Computed values

Compound, System, Functional, Remark, Result
Si(111) with one F on each top Si atom, "etch step (*Si)3SiF + HF(g) → (*Si)2SiF2 + *SiH (HF breaking the Si-Si back bond), 1.15 nm² supercell", r²SCAN+rVV10, -, "zero-point energy correction to the activation barrier, relative to the adsorbed state -0.11 eV; ΔZPE‡ (separated reactants → TS) -0.06 eV; zero-point energy contribution to the adsorption energy prior to reaction 0.06 eV; change in zero-point energy from the separated reactants to the product 0.03 eV"
"SiO2 (amorphous, free surface OH: 1.4 nm⁻²)", "etch step (*O)3Si(OH) + HCl(g) → (*O)2SiCl(OH) + *OH (HCl breaking the Si-O back bond), scission of the 1.66 Å bond at the Si with starting Si-O bonds of 1.62, 1.64, 1.64 and 1.66 Å, in-plane cell area 1.45 nm²", r²SCAN+rVV10, "one patch of a glass that a learned potential made; one site of one small amorphous model; other bonds change too; the surface is metastable, as it has a lower form", ΔZPE‡ (relative to the adsorbed state) 0.05 eV; zero-point correction to the barrier measured from the separated reactants 0.11 eV; zero-point vibrational energy (ZPVE) contribution to the reaction energy from isolated reactants to product 0.14 eV
otherwise H-covered Si(001)-2×1, "reaction SiH2CH3* + H* → SiH2* + CH4(g) (elimination from an adsorbed fragment; the group's CH3 leaves with the other site's H) at neighbouring atoms of two dimers in one row (Ge-SiH2CH3 and Ge-H), 2.36 nm² cell", r²SCAN+rVV10, -, change in activation barrier due to zero-point energy -0.06 eV